Computed values

Within r²SCAN+D3(BJ)-ATM, the neutral arsenic vacancy (V_As) (site 2 of 5) in trigonal In6PAs5 (P3m1) (36-atom cell) (remark: doubtful) is found to have a net spin moment of the cell of 0.993 μB.

Iron incorporated on the gallium sublattice (Fe_Ga) in zincblende gallium arsenide (1 in 16) was studied in PBE (remark: doubtful: the moment doesn't fit the electron count, so bands are partly filled on this k-mesh), where its net spin moment of the cell equals 3.889 μB and its largest spin moment on one atom equals 2.945 μB.

A neutral sulfur self-interstitial (S_i) in tetragonal MnS (manganese sulfide) (I-4m2) (32-atom cell) was studied in revPBE, where its net spin moment of the cell equals 0.000 μB and its largest spin moment on one atom equals 4.437 μB.

Indium incorporated on the silicon sublattice (In_Si) in rhombohedral Hf3Si3N8 (R3) (1 in 6) was studied in r2SCAN, where its net spin moment of the cell equals 1 μB and its largest spin moment on one atom equals 0.441 μB.